First-principles data

Calculations on CaFe2O4-type Y2SrO4 with DFT (r2SCAN) yield a net magnetization of 0.00 Bohr magnetons per atom.